crystal, symmetry, experiment, theory, remark, formation energy from the elements [eV/atom]
monoclinic SrMgZnCuSi2, C2/m, -, AM05, doubtful: it includes the strain energy of another functional's geometry, -0.27
monoclinic Hf3TiS4Se4, Cm, -, r²SCAN+rVV10, -, -1.63
monoclinic NbWPd2Si2, P21/m, -, r2SCAN meta-GGA, -, -0.46
orthorhombic HfCoSi, Pnma, -, DFT (PBEsol), -, -0.93
Ni2SnTe2, P63/mmc, -, r²SCAN+D3(BJ), -, -0.29
orthorhombic Co2CuAgAl4, C222, -, r2SCAN meta-GGA, -, -0.25
orthorhombic CaMgS2, Cmcm, -, SG4, -, -1.65
monoclinic CoMnS3, P21/m, -, HSE06 hybrid DFT, doubtful: it includes the strain energy of another functional's geometry, -0.47
tetragonal TaWN, P4/nmm, -, HSE06 hybrid DFT, doubtful: it includes the strain energy of another functional's geometry, -0.79
tetragonal YBiV2O8, I-4m2, -, DFT (PBEsol), -, -2.55
WO2Cl2, Cc, WO2Cl2 (Immm): formation enthalpy = -780.3 kJ/mol (298.15 K), r2SCAN meta-GGA, doubtful: it includes the strain energy of another functional's geometry, -1.79
monoclinic Rh2Co8Pt, C2/m, -, HSE06 hybrid DFT, doubtful: it includes the strain energy of another functional's geometry, -0.24
rhombohedral V3Ru3Ga2, R3m, -, HSE06 hybrid DFT, doubtful: it includes the strain energy of another functional's geometry, -0.56
orthorhombic Mg5Sb, Cmmm, -, HSE06 hybrid DFT, doubtful: it includes the strain energy of another functional's geometry, -0.12
monoclinic BaSrSH2, C2/m, -, WC, -, -1.33
SrRh2O6, P-31m, -, MACE-MPA-0 (machine-learned potential), -, -1.33
monoclinic CdAl4SbAs3Se, Pm, -, MACE-MPA-0 (machine-learned potential), -, -0.43
monoclinic Pt2Co4NiIr3Al10, Cm, -, DFT (PBEsol), -, -0.76
tetragonal PtCu4, I4/m, -, r²SCAN+SOC, -, -0.10
orthorhombic ScZrGa4, Imm2, -, r2SCAN meta-GGA, -, -0.64
Mg4Au3Bi, R-3m, -, HSE06 hybrid DFT, -, -0.44
KRhF6, R-3, -, DFT (PBEsol), -, -1.87
tetragonal RhCuNi2Pd2, I4mm, -, PET-OMat-S (machine-learned potential), -, 0.01
monoclinic CoSi, P21/c, "CoSi (P213): formation enthalpy = -100 kJ/mol, or -0.52 eV/atom (298 K)", DFT-LDA, doubtful: it includes the strain energy of another functional's geometry, -0.72
Ti2IrO5, C2/m, -, HSE06 hybrid DFT, doubtful: it includes the strain energy of another functional's geometry, -2.25
rhombohedral Y3N2, R-3m, -, PET-OMat-S (machine-learned potential), -, -1.41
LuAu3, Pmmn, -, r²SCAN+rVV10, -, -0.75
monoclinic Ba2CaB2S6, C2/m, -, DFT-LDA, doubtful: it includes the strain energy of another functional's geometry, -1.49
M-GdNbO4, -, -, DFT (PBEsol), -, -3.21
vacancy-ordered double perovskite Rb2SnBr6, -, -, DFT (PBEsol), -, -1.36
monoclinic MgCd3Zn2Te2S4, Cm, -, DFT-LDA, doubtful: it includes the strain energy of another functional's geometry, -0.69
monoclinic CsAgBiCl6, C2, -, HSE06 hybrid DFT, doubtful: it includes the strain energy of another functional's geometry, -1.05